First-principles data

## Bi2O2S3Sr2 (C2/m, no. 12), hole self-trapping
r2SCAN meta-GGA results
remark: no self-trapped carrier was found
trapping energy: 0.00 eV

## AlLa9Sn2 (P4/mmm, no. 123), (101) facet, outermost layer 2 La, subsurface LaSn, 2 La and LaSn
r2SCAN meta-GGA results
work function: 2.62 eV

## IrTa2Te6 (C2/m, no. 12)
r²SCAN+rVV10 results
layer thickness between outermost nuclei: 4.08 Å
layer spacing in the crystal: 6.48 Å
shortest contact between layers: 3.57 Å

## Pb0.756Zn0.244Se (Fm-3m, no. 225), statistically disordered mixed crystal
r²SCAN+rVV10 results
remark: The cell didn't keep the structure that is given, since its atoms moved up to 1.0 Å from their sites, so its values are those of a distorted form
mixing energy: 25.9 meV/atom
interaction parameter: 0.280 eV per shared site
density: 7.59 g/cm³
volume above Vegard's law: 5.5 %

## CaIn2P2 (P63/mmc, no. 194), C dopant on a P site, in the growth that favours it most
r²SCAN with HSE06 band edges results
formation energy with Fermi level at valence band top (charge 0): 2.14 eV
formation energy with Fermi level at valence band top (charge -1): 2.15 eV

## rhombohedral FOSm, S dopant on a F site
r²SCAN with HSE06 band edges results
remark: further charges may be stable; 4f levels left out
transition level above valence band (+3/+1): 1.49 eV
transition level below conduction band (+3/+1): 4.75 eV
transition level above valence band (+1/-1): 2.33 eV
transition level below conduction band (+1/-1): 3.91 eV

## Hf0.375Zr0.625O2 (Pbca, no. 61), statistically disordered mixed crystal
r2SCAN meta-GGA results
mean nearest neighbour distances (Hf–O): 2.15 Å
mean nearest neighbour distances (Zr–O): 2.16 Å

## MgO2Zn (Pmc21, no. 26), native O interstitial, in the growth that favours it most
r²SCAN with HSE06 band edges results
remark: further charges may be stable
formation energy with Fermi level at valence band top (charge +1): 1.76 eV
formation energy with Fermi level at valence band top (charge 0): 2.47 eV
formation energy with Fermi level at valence band top (charge -2): 8.53 eV

## Ta2O5 (Cm), Ti on Ta's site, site 2a at 0.48 0 0.45, in the growth that favours it most
r²SCAN with HSE06 band edges results
formation energy with Fermi level at valence band top (charge +1): 1.39 eV
formation energy with Fermi level at valence band top (charge -1): 2.63 eV
formation energy with Fermi level at valence band top (charge -2): 6.81 eV

## wurtzite OZn (P63mc, no. 186), Sn dopant on a Zn site neighboring a Cu dopant on a Zn site
PBE0 results
transition level above valence band (+2/+1): 2.16 eV

## Hf5Al3N (P63/mcm), dilute Sn solute
r2SCAN meta-GGA results
remark: it replaces Al; with a chemical potential of -0.67 eV for the replaced atom
heat of solution from its element: -0.92 eV

## B5O12Tm3 (Pmna, no. 53), B monovacancy, site 8i at 0.2 0.47 0.15
r²SCAN with HSE06 band edges results
remark: 4f levels left out
transition level above valence band (+2/+1): 0.50 eV
transition level below conduction band (+2/+1): 6.67 eV
transition level above valence band (+1/-1): 1.48 eV
transition level below conduction band (+1/-1): 5.68 eV
transition level above valence band (-1/-2): 2.07 eV
transition level below conduction band (-1/-2): 5.10 eV

## AgF6P (Fm-3m, no. 225), (110) facet, outermost layer 2 F, subsurface AgPF2
r2SCAN meta-GGA results
outer atoms move out from slab middle (F): -0.03 Å

## B1 BaSe, native Se interstitial, in the growth that favours it most
r²SCAN+rVV10 with HSE06 band edges results
formation energy with Fermi level in mid gap: 1.46 eV

## paraelectric hexagonal MnO3Y, (10-10) facet, outermost layer MnO2, subsurface Y2O2, from the bulk band edges
r²SCAN+U results
ionization energy: 5.06 eV

## AsBaLi (P-6m2, no. 187), Ge dopant on an As site
HSE06 hybrid DFT results
transition level above valence band (+2/+1): 0.01 eV
transition level below conduction band (+2/+1): 1.22 eV
transition level above valence band (+1/0): 0.17 eV
transition level below conduction band (+1/0): 1.05 eV
transition level above valence band (0/-1): 0.65 eV
transition level below conduction band (0/-1): 0.58 eV

## AsTa (I41md, no. 109), (101) facet, outermost layer As, subsurface Ta
r2SCAN meta-GGA results
work function: 5.00 eV

## BaLa2O5Pd (P4/mbm, no. 127), (101) facet, outermost layer La, subsurface 2 O
r2SCAN meta-GGA results
outer atoms move out from slab middle (La): -0.11 Å

## Ba3In2O6 (I4/mmm, no. 139), (101) facet, outermost layer InO, subsurface O
r2SCAN meta-GGA results
tensile surface stress averaged over directions: 1.5 N/m

## trigonal Bi2Mg3, Li in an interstitial position
r²SCAN+rVV10 with HSE06 band edges results
transition level above valence band (+1/0): 0.24 eV
transition level below conduction band (+1/0): 0.00 eV

## anti-CdCl2-type Cs2O (R-3m), Cs vacancy
r²SCAN+rVV10 with HSE06 band edges results
emission width at 300 K (electron capture at charge 0): 0.41 eV

## CaO6Y2Zr (R3, no. 146), Y antisite on the Zr site
HSE06 hybrid DFT results
remark: further charges may be stable
transition level above valence band (+1/0): 0.10 eV
transition level below conduction band (+1/0): 6.13 eV
transition level above valence band (0/-1): 0.81 eV
transition level below conduction band (0/-1): 5.42 eV

## monoclinic GaAlO3 (C2/m), Cl on O's site, site 4i at 0.17 0 0.62, in the growth that favours it most
r²SCAN with HSE06 band edges results
remark: further charges may be stable
formation energy with Fermi level in mid gap: 1.25 eV

## SrRhSb (P21/c), (001) surface, ending in Sb over Sr
r²SCAN+rVV10 results
surface energy: 1.20 J/m2